Task: estimate the r²SCAN with HSE06 band edges result for Si on Al's site in AlVO4 (space group I-4) (in the growth that favours it most) (remark: further charges may be stable).
Answer: defect formation energy with E_F halfway between the VBM and CBM 0.27 eV

Task: estimate the r²SCAN+rVV10 result for a random alloy of Sc2Te2.688Se0.312 (space group Fddd).
Answer: formation enthalpy -1.49 eV atom⁻¹

Q: What does DFT-HSE06 give for the Ti3Pt4Bi2Sb2 (110) surface (space group I-42m) (TiPt2Sb2-terminated, with Pt beneath, from the bulk band edges)?
A: The electron affinity (EA) is 3.90 eV.

Task: estimate the r²SCAN+rVV10 with HSE06 band edges result for O on Se's site in In2Se3 (space group Imm2) (site 4d at 0 0.35 0.21).
Answer: E(0/+1) - E_VBM 0.18 eV and E_CBM - E(0/+1) 0.95 eV

Q: What does r²SCAN+rVV10 with HSE06 band edges give for W on Nb's site in sulvanite Cu3NbTe4 (space group P-43m) (remark: further charges may be stable)?
A: The ZPL position for hole capture by a center of charge 0 is 1.08 eV, the reorganisation energy λ for hole capture by a centre of charge 0 is 0.02 eV, the PL peak position for radiative hole capture by the 0 charge state is 1.06 eV and the emission FWHM at 300 K for hole capture in charge state 0 is 0.08 eV.

Task: estimate the DFT-HSE06 result for the BiCu2O4 (211) surface (space group I41/a) (O-terminated, with BiO beneath, from the bulk band edges).
Answer: ionisation energy 6.54 eV

Q: What does DFT-r2SCAN give for the Mo5SiB2 T2 phase (110) surface (terminated by 2 Mo, with Mo2Si2 beneath)?
A: The work function Φ is 4.46 eV.

Task: estimate the DFT-r2SCAN result for the Rh2CuGe (111) surface (space group Fm-3m) (terminated by half a plane of Cu, with Rh beneath).
Answer: specific surface energy 2.02 J/m²